Calculated properties

[HSE06 on r2SCAN+rVV10 geometries] unsupported 6-cation-layer (001) slab cleaved from ferroelectric o-HfO2 (Pca21), polar axis c, with 1 × (O²⁻ added on the positive face and O²⁻ taken off on the negative face) per 26 Å² cell, faces named by its polarization as cut (remark: not checked against measurements; the film left that phase as it relaxed, and what it became depends on the search; the k-mesh can miss a band edge): ionisation energy (polarization's positive face) = 8.14 eV, ionisation energy (polarization's negative face) = 8.14 eV, electron affinity (polarization's positive face) = 2.83 eV, electron affinity (polarization's negative face) = 2.83 eV, calculated band gap (counting any surface states) = 5.3 eV
[ωB97M-V/SMD//B3LYP-D4] aqueous cleavage of the Si-H bond of Si(OSiH3)(SiH3)(OH)-H (a cluster model of silicon with oxygen) by water, +3 explicit H2O, pure H2O, associative, not the lowest path found (remark: this method missed its lab check): Gibbs energy barrier at 25 °C (largest rise from the reactants or any minimum reached first) = 97.0 kJ/mol